At the r2SCAN level, oxygen-deficient ferroelectric o-phase Hf$_{0.5}$Zr$_{0.5}$O$_2$ (Pca2_1), uncompensated, O-site vacancy fraction 3.12% (stress-free, one Hf$_{16}$Zr$_{16}$O$_{62}$ SQS, homogeneous ferroelectric reversal, oxygen shifting across the cation planes via the Pbcm phase) (remark: not checked against measurements) shows a switching barrier of 143.7 meV per formula unit, an energy of the reversed state relative to the start, with the dopants left in place of 0.7 meV per formula unit and a spontaneous polarization (half the charge switched along c) of 67.0 μC/cm².
According to rev-vdW-DF2//r²SCAN+rVV10, the reaction Ru(dmbd)(CO)2* + H2 → RuH(CO)2(dmbd·H)* on amorphous Si3N4 with 4.3 NH2 and 4.3 NH per nm², carrying the product of Ru(dmbd)(CO)3 → Ru(dmbd)(CO)2* + CO (1.16 nm² cell) (remark: not checked against measurements; its edge-sharing tetrahedra may be unusually reactive; one patch of a glass that a learned potential made; the slab has a lower form) has a reaction energy (from the separated reactants to the adsorbed products) of 0.24 eV.
At the HISS level, interstitial O in amorphous In-Ga-Zn-O with an In:Ga:Zn atomic ratio of 2:1:1 (remark: a learned potential made the glass; not checked against measurements, and a related check on crystals missed) shows a standard deviation over sites of the transition level (0/-2) of 0.20 eV and a standard deviation over sites of the transition level above valence band (0/-2) of 0.18 eV.
At the r2SCAN level, H migration by the interstitial mechanism in TiSi2 (Cmcm) (at the highest saddle for diffusion in three dimensions, H next to 2 Si) shows a shortest H-Si distance of 1.56 Å, a distance of H from the nearest ideal Si site of 1.25 Å and a length of H's hop of 1.91 Å.